compound  space group  functional  remark  result
orthorhombic ZrAg$_{2}$Cs$_{2}$Te$_{4}$  C222  HSE06  -  calculated least direct gap 2.32 eV; calculated band gap with spin-orbit coupling 1.95 eV
orthorhombic Sn$_{2}$InNa  P2$_{1}$2$_{1}$2$_{1}$  HSE06  -  calculated least direct gap 0.83 eV
1T-HfS2  P-3m1  r²SCAN+rVV10  -  calculated least direct gap 2.22 eV
monoclinic Dy$_{4}$Te$_{3}$S$_{4}$  C2/m  HSE06  4f levels left out  calculated least direct gap 2.14 eV; calculated band gap with spin-orbit coupling 2.05 eV